WRh3Al2 in P4/mmm
functional: r2SCAN meta-GGA
a: 2.866 Å
c-axis lattice parameter: 9.959 Å
ρ: 11.09 g/cc
mean nearest-neighbor separation: 2.588 Å
average distance d_avg from W to the 12 nearest atoms: 2.792 Å

W4Mo3 in R3m
functional: DFT (PBEsol)
bulk modulus: 306 GPa

Ca3LaNi8 in R3m, neutral Ni monovacancy (site 1 of 4), 36-atom cell, from the pure elements
functional: r2SCAN+rVV10
formation enthalpy: 1.38 eV

Pd5HgP in P4/mmm, neutral Pd monovacancy (12-fold site), 28-atom cell, from the pure elements
functional: PET-OMat-S (machine-learned potential)
formation enthalpy: 0.79 eV